Relaxed structures from a DFT study of the reaction OH* + EtOH → OEt* + H2O (surface group's replacement) on hydroxylated monoclinic HfO2(-111), with 2.3 terminal OH and 2.3 bridging OH per nm²

They can include metastable forms, forms that only their symmetry keeps from distorting, and reference structures, such as a clean host or a free molecule. Many lattices were held, and may come from another functional. Learned potentials proposed many of the starting structures, and made any amorphous part.

A slab (2 C, 18 H, 36 Hf and 79 O atoms), relaxed in r2SCAN+rVV10 with the first 45 atoms held:
135
Lattice="11.8704 0 0 -4.9449 11.0328 0 0 0 27.5" pbc="T T F"
H 5.751 0.775 6.004
H 0.148 4.439 6
H 6.411 8.122 6.001
O 6.536 0.742 6.556
O 0.933 4.409 6.553
O 7.196 8.091 6.554
H 7.313 2.317 6.789
H 1.708 5.995 6.787
H -3.897 9.674 6.787
O 7.827 3.063 7.194
O 2.221 6.74 7.193
O -3.384 10.418 7.194
O 10.59 0.437 7.717
O 4.985 4.115 7.717
O -0.62 7.793 7.717
O 4.18 0.523 7.891
O -1.425 4.201 7.891
O 4.84 7.878 7.891
O 1.743 1.992 8.309
Hf 9.5 2.307 8.263
O 8.008 5.67 8.308
Hf 3.895 5.984 8.263
O 2.403 9.348 8.307
Hf -1.71 9.662 8.263
Hf 6.26 0.164 8.485
O 8.253 0.694 8.528
Hf 3.756 2.563 8.468
Hf 0.655 3.841 8.484
O 2.648 4.372 8.528
Hf -1.849 6.241 8.467
Hf 6.92 7.519 8.484
O -2.957 8.05 8.527
Hf 4.416 9.918 8.467
Hf 0.508 0.409 8.787
Hf 6.774 4.087 8.787
Hf 1.168 7.764 8.787
O 5.817 2.116 9.188
O 0.213 5.793 9.187
O 6.478 9.47 9.187
O -0.556 2.245 9.378
O 5.71 5.923 9.378
O 0.104 9.6 9.378
O 8.502 3.201 9.728
O 2.897 6.879 9.728
O -2.708 10.556 9.728
O 3.701 2.768 10.432
O -1.908 6.456 10.435
O 4.368 10.129 10.433
O 6.611 0.149 10.79
O 1.006 3.832 10.777
O 7.279 7.51 10.787
O 0.207 0.295 10.943
O 6.473 3.977 10.934
O 0.863 7.659 10.942
Hf 5.493 1.976 11.29
Hf -0.117 5.66 11.289
Hf 6.158 9.332 11.287
Hf -0.267 2.281 11.537
Hf 5.997 5.96 11.535
O 4.222 0.414 11.609
O -1.386 4.088 11.594
O 4.885 7.767 11.59
Hf 0.385 9.639 11.583
O 9.63 1.673 11.695
Hf 8.512 3.486 11.748
O 4.025 5.366 11.681
Hf 2.903 7.179 11.747
O -1.593 9.038 11.692
Hf -2.692 10.852 11.758
Hf 8.355 0.11 11.984
Hf 2.755 3.806 11.969
Hf -2.853 7.472 11.997
O 1.772 1.804 12.34
O 8.033 5.466 12.344
O 2.435 9.155 12.344
O 7.231 1.949 12.507
O 1.627 5.637 12.492
O -3.974 9.309 12.528
O 4.557 3.011 12.83
O -1.077 6.665 12.842
O 5.195 10.3 12.85
O -0.27 2.577 13.558
O 6.015 6.276 13.566
O 0.384 9.898 13.608
O 8.795 3.523 13.915
O 3.211 7.194 13.909
O -2.38 10.913 13.948
O 2.436 3.692 14.052
O -3.22 7.315 14.107
O 3.097 11.027 14.077
Hf 1.474 1.708 14.482
Hf 7.757 5.36 14.481
Hf 2.114 9.044 14.494
O 0.002 5.058 14.748
O 5.589 1.409 14.795
Hf 7.587 1.926 14.804
Hf 4.494 3.233 14.787
Hf 1.984 5.612 14.797
Hf -1.113 6.876 14.806
Hf -3.573 9.317 14.788
Hf 5.156 10.572 14.798
O 0.218 0.131 14.872
O 6.316 8.755 14.938
Hf -1.256 3.467 15.034
O 6.514 3.783 15.019
Hf 4.999 7.165 15.024
O 0.91 7.437 14.997
Hf -0.611 10.852 15.17
O -1.543 8.852 15.27
O 9.665 1.566 15.405
O 4.066 5.268 15.434
O 3.251 1.754 15.537
O 3.93 9.015 15.545
O -2.342 5.312 15.57
O 0.415 2.702 16.097
O 6.624 6.294 16.127
O 1.185 10.07 16.069
H 0.938 3.459 16.485
H 1.681 10.803 16.511
O 1.712 4.978 16.722
H 6.365 5.559 16.696
O 7.335 1.396 16.763
O -3.516 9.539 16.837
H 2.521 4.932 17.24
H -2.202 10.152 17.233
O -1.289 10.635 17.239
H 8.16 1.352 17.257
H -4.294 9.887 17.28
H 4.628 1.185 18.079
H 2.859 1.312 18.101
C 3.701 0.625 18.248
C -1.256 11.031 19.622
H -2.164 10.441 19.771
H -0.394 10.374 19.752
H 3.721 0.774 20.392

A slab (2 C, 18 H, 36 Hf and 79 O atoms), relaxed in r2SCAN+rVV10 with the first 45 atoms held:
135
Lattice="11.8704 0 0 -4.9449 11.0328 0 0 0 27.5" pbc="T T F"
H 5.751 0.775 6.004
H 0.148 4.439 6
H 6.411 8.122 6.001
O 6.536 0.742 6.556
O 0.933 4.409 6.553
O 7.196 8.091 6.554
H 7.313 2.317 6.789
H 1.708 5.995 6.787
H -3.897 9.674 6.787
O 7.827 3.063 7.194
O 2.221 6.74 7.193
O -3.384 10.418 7.194
O 10.59 0.437 7.717
O 4.985 4.115 7.717
O -0.62 7.793 7.717
O 4.18 0.523 7.891
O -1.425 4.201 7.891
O 4.84 7.878 7.891
O 1.743 1.992 8.309
Hf 9.5 2.307 8.263
O 8.008 5.67 8.308
Hf 3.895 5.984 8.263
O 2.403 9.348 8.307
Hf -1.71 9.662 8.263
Hf 6.26 0.164 8.485
O 8.253 0.694 8.528
Hf 3.756 2.563 8.468
Hf 0.655 3.841 8.484
O 2.648 4.372 8.528
Hf -1.849 6.241 8.467
Hf 6.92 7.519 8.484
O -2.957 8.05 8.527
Hf 4.416 9.918 8.467
Hf 0.508 0.409 8.787
Hf 6.774 4.087 8.787
Hf 1.168 7.764 8.787
O 5.817 2.116 9.188
O 0.213 5.793 9.187
O 6.478 9.47 9.187
O -0.556 2.245 9.378
O 5.71 5.923 9.378
O 0.104 9.6 9.378
O 8.502 3.201 9.728
O 2.897 6.879 9.728
O -2.708 10.556 9.728
O 3.701 2.764 10.432
O -1.91 6.444 10.432
O 4.367 10.127 10.439
O 6.612 0.147 10.797
O 1.005 3.831 10.775
O 7.275 7.516 10.79
O 0.208 0.293 10.944
O 6.47 3.973 10.933
O 0.862 7.66 10.945
Hf 5.496 1.976 11.29
Hf -0.112 5.654 11.285
Hf 6.148 9.337 11.29
Hf -0.268 2.279 11.537
Hf 5.994 5.957 11.536
O 4.224 0.414 11.608
O -1.385 4.085 11.602
O 4.886 7.769 11.605
Hf 0.384 9.639 11.602
O 9.628 1.669 11.689
Hf 8.511 3.478 11.748
O 4.023 5.369 11.676
Hf 2.898 7.182 11.749
O -1.599 9.037 11.69
Hf -2.684 10.863 11.752
Hf 8.353 0.109 11.998
Hf 2.757 3.808 11.967
Hf -2.85 7.462 11.98
O 1.77 1.808 12.338
O 8.03 5.458 12.336
O 2.435 9.157 12.353
O 7.23 1.947 12.512
O 1.626 5.64 12.487
O -3.972 9.313 12.535
O 4.561 3.013 12.828
O -1.078 6.661 12.829
O 5.206 10.313 12.864
O -0.278 2.554 13.562
O 6.002 6.244 13.57
O 0.371 9.881 13.623
O 8.79 3.52 13.919
O 3.199 7.195 13.914
O -2.383 10.92 13.936
O 2.434 3.702 14.044
O -3.241 7.299 14.078
O 3.095 11.023 14.09
Hf 1.473 1.711 14.486
Hf 7.753 5.351 14.472
Hf 2.095 9.051 14.506
O -0.003 5.049 14.733
Hf -3.584 9.313 14.701
O 5.581 1.41 14.823
Hf 7.576 1.919 14.823
Hf 4.497 3.239 14.785
Hf 1.979 5.611 14.8
Hf -1.115 6.866 14.788
Hf 5.163 10.567 14.821
O 0.246 0.108 14.917
O 6.321 8.737 14.902
Hf -1.26 3.46 15.033
O 6.517 3.786 15.04
Hf 4.989 7.162 15.019
O 0.898 7.432 15.008
O -1.591 8.827 15.232
Hf -0.65 10.858 15.23
O 9.67 1.56 15.407
O 4.064 5.275 15.443
O 3.245 1.785 15.519
O 3.935 9.012 15.547
O -2.347 5.32 15.571
O 0.413 2.706 16.092
O 6.635 6.316 16.14
O 1.163 10.065 16.093
H 0.936 3.463 16.483
H 1.663 10.793 16.538
O 1.7 4.975 16.721
H 6.364 5.562 16.681
O 7.351 1.385 16.776
O -3.644 9.373 16.912
H -2.7 9.842 17.135
O -1.532 10.629 17.099
H 2.505 4.914 17.244
H 8.177 1.336 17.267
H -3.686 8.51 17.34
H 4.394 1.161 18.025
H 2.629 1.265 18.037
C 3.474 0.569 18.136
C -1.486 10.923 19.49
H -0.642 10.234 19.582
H -2.412 10.355 19.627
H 3.522 0.631 20.291

A slab (2 C, 18 H, 36 Hf and 79 O atoms), relaxed in r2SCAN+rVV10 with the first 45 atoms held:
135
Lattice="11.8704 0 0 -4.9449 11.0328 0 0 0 27.5" pbc="T T F"
H 5.751 0.775 6.004
H 0.148 4.439 6
H 6.411 8.122 6.001
O 6.536 0.742 6.556
O 0.933 4.409 6.553
O 7.196 8.091 6.554
H 7.313 2.317 6.789
H 1.708 5.995 6.787
H -3.897 9.674 6.787
O 7.827 3.063 7.194
O 2.221 6.74 7.193
O -3.384 10.418 7.194
O 10.59 0.437 7.717
O 4.985 4.115 7.717
O -0.62 7.793 7.717
O 4.18 0.523 7.891
O -1.425 4.201 7.891
O 4.84 7.878 7.891
O 1.743 1.992 8.309
Hf 9.5 2.307 8.263
O 8.008 5.67 8.308
Hf 3.895 5.984 8.263
O 2.403 9.348 8.307
Hf -1.71 9.662 8.263
Hf 6.26 0.164 8.485
O 8.253 0.694 8.528
Hf 3.756 2.563 8.468
Hf 0.655 3.841 8.484
O 2.648 4.372 8.528
Hf -1.849 6.241 8.467
Hf 6.92 7.519 8.484
O -2.957 8.05 8.527
Hf 4.416 9.918 8.467
Hf 0.508 0.409 8.787
Hf 6.774 4.087 8.787
Hf 1.168 7.764 8.787
O 5.817 2.116 9.188
O 0.213 5.793 9.187
O 6.478 9.47 9.187
O -0.556 2.245 9.378
O 5.71 5.923 9.378
O 0.104 9.6 9.378
O 8.502 3.201 9.728
O 2.897 6.879 9.728
O -2.708 10.556 9.728
O 3.704 2.774 10.429
O -1.916 6.449 10.434
O 4.367 10.121 10.443
O 6.616 0.146 10.792
O 1.003 3.832 10.773
O 7.277 7.518 10.8
O 0.204 0.289 10.947
O 6.473 3.976 10.933
O 0.863 7.662 10.941
Hf 5.494 1.973 11.287
Hf -0.12 5.656 11.278
Hf 6.161 9.336 11.302
Hf -0.266 2.278 11.539
Hf 5.994 5.96 11.536
O 4.218 0.417 11.582
O -1.382 4.079 11.611
O 4.886 7.771 11.613
Hf 0.377 9.645 11.587
O 9.626 1.664 11.686
Hf 8.512 3.473 11.744
O 4.023 5.373 11.681
Hf 2.896 7.186 11.747
O -1.598 9.038 11.683
Hf -2.698 10.855 11.755
Hf 8.352 0.104 11.997
Hf 2.755 3.808 11.963
Hf -2.859 7.483 12.013
O 1.767 1.817 12.332
O 8.034 5.456 12.34
O 2.418 9.156 12.367
O 7.23 1.945 12.512
O 1.627 5.641 12.485
O -3.971 9.31 12.572
O 4.565 3.018 12.822
O -1.081 6.655 12.818
O 5.202 10.309 12.872
O -0.28 2.515 13.572
O 6.011 6.246 13.577
O 0.372 9.939 13.61
O 8.793 3.512 13.913
O 3.2 7.206 13.907
O -2.378 10.935 13.875
O 2.441 3.696 14.043
O -3.232 7.294 14.113
O 3.086 11.022 14.095
Hf 1.484 1.697 14.489
Hf 7.773 5.342 14.452
Hf 2.067 9.065 14.514
O 0.006 5.023 14.713
O 5.573 1.41 14.807
Hf 7.565 1.913 14.819
Hf 4.507 3.245 14.778
Hf 1.986 5.608 14.786
Hf -1.106 6.83 14.77
Hf 5.164 10.563 14.824
Hf -3.525 9.351 14.869
O 0.245 0.103 14.966
Hf -1.258 3.439 15.036
Hf 4.977 7.178 14.997
O 0.909 7.421 14.993
O 6.325 8.749 14.953
O 6.524 3.792 15.053
O -1.483 8.787 15.138
Hf -0.703 10.858 15.177
O 9.662 1.556 15.421
O 4.07 5.292 15.439
O 3.267 1.803 15.532
O 3.91 9.02 15.546
O -2.347 5.294 15.586
O 0.42 2.707 16.095
O 1.05 10.064 16.13
O 6.623 6.298 16.168
H 0.939 3.471 16.477
O -2.396 10.501 16.496
H 1.573 10.806 16.533
O 1.696 4.985 16.712
H 6.333 5.527 16.674
O 7.324 1.341 16.764
H 7.584 7.461 16.782
O 8.074 8.33 16.845
H 2.496 4.948 17.244
H 8.148 1.276 17.255
H -2.964 8.241 17.324
H 2.06 1.225 17.488
C 2.04 0.14 17.639
H -3.956 10.885 17.777
H 3.905 0.058 18.727
C -2.09 10.81 18.864
H -2.123 9.734 19.063
H 2.475 0.298 19.748

A slab (2 C, 18 H, 36 Hf and 79 O atoms), relaxed in r2SCAN+rVV10 with the first 45 atoms held:
135
Lattice="11.8704 0 0 -4.9449 11.0328 0 0 0 27.5" pbc="T T F"
H 5.751 0.775 6.004
H 0.148 4.439 6
H 6.411 8.122 6.001
O 6.536 0.742 6.556
O 0.933 4.409 6.553
O 7.196 8.091 6.554
H 7.313 2.317 6.789
H 1.708 5.995 6.787
H -3.897 9.674 6.787
O 7.827 3.063 7.194
O 2.221 6.74 7.193
O -3.384 10.418 7.194
O 10.59 0.437 7.717
O 4.985 4.115 7.717
O -0.62 7.793 7.717
O 4.18 0.523 7.891
O -1.425 4.201 7.891
O 4.84 7.878 7.891
O 1.743 1.992 8.309
Hf 9.5 2.307 8.263
O 8.008 5.67 8.308
Hf 3.895 5.984 8.263
O 2.403 9.348 8.307
Hf -1.71 9.662 8.263
Hf 6.26 0.164 8.485
O 8.253 0.694 8.528
Hf 3.756 2.563 8.468
Hf 0.655 3.841 8.484
O 2.648 4.372 8.528
Hf -1.849 6.241 8.467
Hf 6.92 7.519 8.484
O -2.957 8.05 8.527
Hf 4.416 9.918 8.467
Hf 0.508 0.409 8.787
Hf 6.774 4.087 8.787
Hf 1.168 7.764 8.787
O 5.817 2.115 9.188
O 0.213 5.793 9.187
O 6.478 9.47 9.187
O -0.555 2.245 9.378
O 5.71 5.923 9.378
O 0.105 9.6 9.378
O 8.502 3.201 9.728
O 2.897 6.879 9.728
O -2.708 10.556 9.728
O 3.701 2.766 10.432
O -1.909 6.446 10.433
O 4.364 10.123 10.436
O 6.611 0.149 10.79
O 1.006 3.83 10.779
O 7.275 7.51 10.788
O 0.207 0.295 10.94
O 6.47 3.974 10.935
O 0.863 7.659 10.943
Hf 5.494 1.977 11.29
Hf -0.113 5.656 11.288
Hf 6.153 9.335 11.288
Hf -0.268 2.279 11.538
Hf 5.996 5.956 11.541
O 4.222 0.413 11.604
O -1.383 4.086 11.604
O 4.888 7.768 11.608
Hf 0.385 9.64 11.586
O 9.626 1.674 11.682
Hf 8.511 3.485 11.75
O 4.022 5.366 11.677
Hf 2.902 7.181 11.75
O -1.593 9.038 11.692
Hf -2.69 10.856 11.753
Hf 8.354 0.112 11.987
Hf 2.756 3.804 11.971
Hf -2.851 7.466 11.986
O 1.769 1.802 12.341
O 8.029 5.462 12.344
O 2.43 9.157 12.351
O 7.231 1.947 12.508
O 1.63 5.638 12.492
O -3.974 9.312 12.522
O 4.553 3.006 12.832
O -1.072 6.666 12.833
O 5.209 10.331 12.848
O -0.278 2.545 13.567
O 5.995 6.233 13.577
O 0.381 9.911 13.613
O 8.803 3.516 13.916
O 3.203 7.206 13.911
O -2.388 10.915 13.942
O 2.429 3.687 14.053
O -3.22 7.309 14.083
O 3.096 11.023 14.082
Hf 1.472 1.704 14.49
Hf 7.745 5.347 14.49
Hf 2.107 9.049 14.503
O -0.002 5.054 14.735
Hf -3.579 9.3 14.746
O 5.585 1.404 14.809
Hf 7.584 1.924 14.807
Hf 4.495 3.238 14.79
Hf 1.984 5.613 14.79
Hf -1.114 6.871 14.794
Hf 5.158 10.572 14.803
O 6.291 8.758 14.867
O 0.244 0.109 14.962
Hf -1.258 3.463 15.035
O 6.51 3.777 14.99
Hf 4.997 7.156 15.028
O 0.904 7.437 14.995
O -1.546 8.852 15.245
Hf -0.626 10.853 15.175
O 9.671 1.565 15.408
O 4.062 5.269 15.413
O 3.251 1.753 15.539
O -2.345 5.322 15.57
O 3.93 9.018 15.557
O 0.421 2.71 16.099
O 6.682 6.356 16.116
O 1.148 10.064 16.093
H 0.941 3.474 16.48
H 1.656 10.797 16.524
H 7.235 7.017 16.562
O 1.711 4.985 16.717
O 7.353 1.367 16.754
O -3.614 9.096 16.818
H 8.179 1.333 17.247
H 2.52 4.941 17.237
H -2.286 9.914 17.165
O -1.524 10.583 17.194
H 7.466 9.41 17.269
H 2.453 1.273 17.834
H 4.956 1.66 17.796
C 3.16 0.532 18.221
C 4.457 1.175 18.64
H 5.15 0.433 19.044
H 2.696 0.002 19.059
H 4.27 1.933 19.404

A slab (2 C, 18 H, 36 Hf and 79 O atoms), relaxed in r2SCAN+rVV10 with the first 45 atoms held:
135
Lattice="11.8704 0 0 -4.9449 11.0328 0 0 0 27.5" pbc="T T F"
H 5.751 0.775 6.004
H 0.148 4.439 6
H 6.411 8.122 6.001
O 6.536 0.742 6.556
O 0.933 4.409 6.553
O 7.196 8.091 6.554
H 7.313 2.317 6.789
H 1.708 5.995 6.787
H -3.897 9.674 6.787
O 7.827 3.063 7.194
O 2.221 6.74 7.193
O -3.384 10.418 7.194
O 10.59 0.437 7.717
O 4.985 4.115 7.717
O -0.62 7.793 7.717
O 4.18 0.523 7.891
O -1.425 4.201 7.891
O 4.84 7.878 7.891
O 1.743 1.992 8.309
Hf 9.5 2.307 8.263
O 8.008 5.67 8.308
Hf 3.895 5.984 8.263
O 2.403 9.348 8.307
Hf -1.71 9.662 8.263
Hf 6.26 0.164 8.485
O 8.253 0.694 8.528
Hf 3.756 2.563 8.468
Hf 0.655 3.841 8.484
O 2.648 4.372 8.528
Hf -1.849 6.241 8.467
Hf 6.92 7.519 8.484
O -2.957 8.05 8.527
Hf 4.416 9.918 8.467
Hf 0.508 0.409 8.787
Hf 6.774 4.087 8.787
Hf 1.168 7.764 8.787
O 5.817 2.115 9.188
O 0.213 5.793 9.187
O 6.478 9.47 9.187
O -0.555 2.245 9.378
O 5.71 5.923 9.378
O 0.105 9.6 9.378
O 8.502 3.201 9.728
O 2.897 6.879 9.728
O -2.708 10.556 9.728
O 3.705 2.768 10.435
O -1.905 6.449 10.433
O 4.359 10.13 10.441
O 6.621 0.151 10.794
O 1.006 3.83 10.776
O 7.268 7.51 10.79
O 0.206 0.299 10.941
O 6.474 3.973 10.941
O 0.866 7.655 10.938
Hf 5.5 1.976 11.295
Hf -0.115 5.656 11.291
Hf 6.132 9.348 11.318
Hf -0.269 2.28 11.537
Hf 5.996 5.959 11.54
Hf 0.395 9.639 11.541
O 4.227 0.415 11.602
O -1.386 4.094 11.603
O 4.879 7.765 11.616
O 9.627 1.684 11.689
O 4.018 5.361 11.672
O -1.587 9.04 11.674
Hf -2.695 10.855 11.743
Hf 8.51 3.492 11.751
Hf 2.901 7.171 11.751
Hf 8.382 0.105 12.022
Hf 2.756 3.797 11.976
Hf -2.852 7.472 11.977
O 1.77 1.804 12.338
O 8.034 5.476 12.348
O 2.422 9.151 12.36
O 7.241 1.944 12.523
O 1.623 5.621 12.499
O -3.969 9.307 12.509
O 4.549 3.005 12.844
O -1.064 6.684 12.844
O 5.196 10.335 12.883
O -0.266 2.58 13.559
O 5.988 6.215 13.572
O 0.368 9.894 13.574
O 8.792 3.543 13.916
O 3.178 7.18 13.9
O -2.383 10.895 13.896
O 2.431 3.667 14.076
O -3.19 7.341 14.084
O 3.085 11.009 14.127
Hf 1.47 1.699 14.48
Hf 7.728 5.365 14.498
Hf 2.115 9.03 14.504
O 5.587 1.401 14.75
O -0.018 5.086 14.745
Hf -3.622 9.31 14.734
Hf 7.586 1.937 14.801
Hf 4.488 3.217 14.807
Hf 1.977 5.607 14.792
Hf -1.122 6.897 14.807
O 6.257 8.749 14.779
O 0.252 0.117 14.871
Hf 5.135 10.567 14.932
Hf -1.266 3.486 15.016
O 6.501 3.779 15.006
Hf 4.985 7.151 15.024
O 0.888 7.451 15.007
Hf -0.602 10.833 15.035
O 9.653 1.608 15.4
O 4.051 5.252 15.407
O -1.59 8.935 15.41
O 3.883 8.95 15.547
O 3.253 1.666 15.573
O -2.351 5.352 15.57
O 0.406 2.713 16.087
O 6.673 6.391 16.102
O 1.064 10.067 16.097
H 0.928 3.467 16.481
H 7.176 7.128 16.509
H 1.586 10.819 16.492
O 7.301 1.327 16.731
O 1.696 4.995 16.721
O -3.967 8.911 16.759
H 6.584 9.795 17.124
O 5.753 10.366 17.107
H 8.092 1.277 17.277
H 2.498 4.953 17.25
H -3.177 8.926 17.309
H 10.533 1.311 17.619
H 1.047 0.705 17.916
C 10.799 0.37 18.108
C 0.319 0.458 18.693
H 10.059 0.146 18.885
H -4.338 10.554 19.178
H 0.347 1.252 19.443

A slab (2 C, 18 H, 36 Hf and 79 O atoms), relaxed in r2SCAN+rVV10 with the first 45 atoms held:
135
Lattice="11.8704 0 0 -4.9449 11.0328 0 0 0 27.5" pbc="T T F"
H 5.751 0.775 6.004
H 0.148 4.439 6
H 6.411 8.122 6.001
O 6.536 0.742 6.556
O 0.933 4.409 6.553
O 7.196 8.091 6.554
H 7.313 2.317 6.789
H 1.708 5.995 6.787
H -3.897 9.674 6.787
O 7.827 3.063 7.194
O 2.221 6.74 7.193
O -3.384 10.418 7.194
O 10.59 0.437 7.717
O 4.985 4.115 7.717
O -0.62 7.793 7.717
O 4.18 0.523 7.891
O -1.425 4.201 7.891
O 4.84 7.878 7.891
O 1.743 1.992 8.309
Hf 9.5 2.307 8.263
O 8.008 5.67 8.308
Hf 3.895 5.984 8.263
O 2.403 9.348 8.307
Hf -1.71 9.662 8.263
Hf 6.26 0.164 8.485
O 8.253 0.694 8.528
Hf 3.756 2.563 8.468
Hf 0.655 3.841 8.484
O 2.648 4.372 8.528
Hf -1.849 6.241 8.467
Hf 6.92 7.519 8.484
O -2.957 8.05 8.527
Hf 4.416 9.918 8.467
Hf 0.508 0.409 8.787
Hf 6.774 4.087 8.787
Hf 1.168 7.764 8.787
O 5.817 2.115 9.188
O 0.213 5.793 9.187
O 6.478 9.47 9.187
O -0.555 2.245 9.378
O 5.71 5.923 9.378
O 0.105 9.6 9.378
O 8.502 3.201 9.728
O 2.897 6.879 9.728
O -2.708 10.556 9.728
O 3.704 2.766 10.435
O -1.905 6.45 10.433
O 4.358 10.127 10.44
O 6.62 0.152 10.794
O 1.006 3.829 10.777
O 7.268 7.51 10.79
O 0.206 0.3 10.941
O 6.474 3.973 10.941
O 0.865 7.655 10.937
Hf 5.5 1.976 11.295
Hf -0.115 5.656 11.291
Hf 6.133 9.347 11.317
Hf -0.269 2.28 11.54
Hf 5.997 5.958 11.538
Hf 0.395 9.639 11.541
O 4.227 0.415 11.606
O -1.385 4.093 11.602
O 4.88 7.764 11.618
O 9.627 1.684 11.689
O 4.017 5.36 11.671
O -1.586 9.04 11.674
Hf -2.695 10.857 11.744
Hf 8.512 3.493 11.751
Hf 2.901 7.17 11.75
Hf 8.381 0.105 12.019
Hf 2.755 3.797 11.978
Hf -2.851 7.472 11.977
O 1.769 1.804 12.343
O 8.035 5.478 12.346
O 2.421 9.151 12.359
O 7.241 1.945 12.522
O 1.624 5.623 12.499
O -3.967 9.308 12.506
O 4.549 3.006 12.843
O -1.064 6.683 12.844
O 5.195 10.336 12.878
O -0.27 2.578 13.563
O 5.987 6.202 13.57
O 0.367 9.891 13.576
O 8.792 3.548 13.913
O 3.179 7.185 13.902
O -2.388 10.892 13.9
O 2.429 3.667 14.077
O -3.19 7.339 14.085
O 3.084 11.006 14.124
Hf 1.466 1.699 14.488
Hf 7.731 5.362 14.496
Hf 2.116 9.032 14.502
O 5.587 1.399 14.748
O -0.018 5.087 14.75
Hf -3.624 9.309 14.732
Hf 7.585 1.939 14.794
Hf 4.487 3.217 14.807
Hf 1.976 5.608 14.795
Hf -1.122 6.895 14.807
O 6.259 8.738 14.751
O 0.245 0.11 14.875
Hf 5.137 10.574 14.925
Hf -1.267 3.48 15.027
O 6.502 3.779 15.009
Hf 4.989 7.152 15.013
O 0.888 7.454 15.008
Hf -0.604 10.833 15.035
O 9.643 1.613 15.393
O 4.053 5.253 15.404
O -1.593 8.932 15.414
O 3.255 1.667 15.569
O -2.352 5.351 15.573
O 3.883 8.956 15.559
O 0.411 2.714 16.084
O 6.67 6.393 16.105
O 1.066 10.069 16.1
H 0.931 3.461 16.489
H 7.176 7.127 16.51
H 1.585 10.828 16.486
O 7.302 1.328 16.73
O 1.702 5.006 16.726
O -3.972 8.96 16.773
H 6.634 9.869 17.116
O 5.769 10.39 17.063
H 2.509 4.96 17.247
H 8.1 1.309 17.266
H -3.173 8.975 17.311
H 3.91 10.085 17.868
C 4.944 10.167 18.217
H 9.824 1.224 18.73
H 5.214 9.202 18.663
C 10.059 0.267 19.204
H 11.089 0.322 19.562
H 9.396 0.131 20.063

A slab (2 C, 18 H, 36 Hf and 79 O atoms), relaxed in r2SCAN+rVV10 with the first 45 atoms held:
135
Lattice="11.8704 0 0 -4.9449 11.0328 0 0 0 27.5" pbc="T T F"
H 5.751 0.775 6.004
H 0.148 4.439 6
H 6.411 8.122 6.001
O 6.536 0.742 6.556
O 0.933 4.409 6.553
O 7.196 8.091 6.554
H 7.313 2.317 6.789
H 1.708 5.995 6.787
H -3.897 9.674 6.787
O 7.827 3.063 7.194
O 2.221 6.74 7.193
O -3.384 10.418 7.194
O 10.59 0.437 7.717
O 4.985 4.115 7.717
O -0.62 7.793 7.717
O 4.18 0.523 7.891
O -1.425 4.201 7.891
O 4.84 7.878 7.891
O 1.743 1.992 8.309
Hf 9.5 2.307 8.263
O 8.008 5.67 8.308
Hf 3.895 5.984 8.263
O 2.403 9.348 8.307
Hf -1.71 9.662 8.263
Hf 6.26 0.164 8.485
O 8.253 0.694 8.528
Hf 3.756 2.563 8.468
Hf 0.655 3.841 8.484
O 2.648 4.372 8.528
Hf -1.849 6.241 8.467
Hf 6.92 7.519 8.484
O -2.957 8.05 8.527
Hf 4.416 9.918 8.467
Hf 0.508 0.409 8.787
Hf 6.774 4.087 8.787
Hf 1.168 7.764 8.787
O 5.817 2.116 9.188
O 0.213 5.793 9.187
O 6.478 9.47 9.187
O -0.556 2.245 9.378
O 5.71 5.923 9.378
O 0.104 9.6 9.378
O 8.502 3.201 9.728
O 2.897 6.879 9.728
O -2.708 10.556 9.728
O 3.705 2.767 10.435
O -1.906 6.449 10.433
O 4.358 10.128 10.441
O 6.621 0.151 10.794
O 1.005 3.829 10.776
O 7.268 7.511 10.791
O 0.207 0.299 10.94
O 6.474 3.973 10.941
O 0.865 7.655 10.937
Hf 5.5 1.976 11.295
Hf -0.116 5.656 11.291
Hf 6.133 9.348 11.318
Hf -0.269 2.28 11.538
Hf 5.997 5.959 11.539
Hf 0.395 9.639 11.541
O 4.226 0.415 11.603
O -1.386 4.093 11.604
O 4.879 7.765 11.617
O 9.627 1.684 11.688
O 4.018 5.361 11.671
O -1.588 9.04 11.673
Hf -2.695 10.855 11.743
Hf 8.51 3.491 11.751
Hf 2.901 7.171 11.75
Hf 8.381 0.105 12.021
Hf 2.756 3.797 11.975
Hf -2.852 7.472 11.978
O 1.77 1.804 12.339
O 8.034 5.476 12.348
O 2.422 9.152 12.36
O 7.241 1.944 12.522
O 1.623 5.622 12.497
O -3.969 9.308 12.512
O 4.549 3.006 12.843
O -1.064 6.685 12.843
O 5.197 10.337 12.882
O -0.27 2.574 13.561
O 5.988 6.212 13.571
O 0.366 9.893 13.574
O 8.793 3.542 13.916
O 3.178 7.18 13.899
O -2.387 10.894 13.897
O 2.43 3.667 14.074
O -3.19 7.34 14.085
O 3.085 11.009 14.126
Hf 1.47 1.699 14.482
Hf 7.729 5.364 14.498
Hf 2.115 9.031 14.503
O 5.588 1.401 14.748
O -0.019 5.087 14.741
Hf -3.622 9.31 14.738
Hf 7.585 1.937 14.801
Hf 4.488 3.218 14.806
Hf 1.976 5.609 14.789
Hf -1.123 6.897 14.807
O 6.257 8.747 14.776
O 0.252 0.117 14.889
Hf 5.134 10.568 14.931
Hf -1.265 3.484 15.02
O 6.502 3.778 15.007
Hf 4.986 7.15 15.021
O 0.886 7.453 15.005
Hf -0.603 10.834 15.035
O 9.654 1.608 15.404
O 4.051 5.251 15.405
O -1.592 8.935 15.413
O 3.884 8.95 15.545
O 3.255 1.668 15.57
O -2.35 5.351 15.571
O 0.416 2.725 16.081
O 6.671 6.388 16.101
O 1.063 10.067 16.096
H 0.936 3.482 16.474
H 7.177 7.124 16.507
H 1.585 10.82 16.49
O 7.299 1.324 16.731
O 1.696 5.007 16.72
O -3.977 8.902 16.763
H 6.515 9.713 17.099
O 5.728 10.342 17.111
H 2.5 4.964 17.248
H 8.09 1.262 17.274
H -3.196 8.908 17.325
H 0.185 0.717 17.754
H 10.373 1.217 17.768
C 11.041 0.386 18.001
C 5.975 10.978 19.44
H 6.639 10.135 19.649
H 4.951 10.672 19.67
H 11.196 0.767 20.107
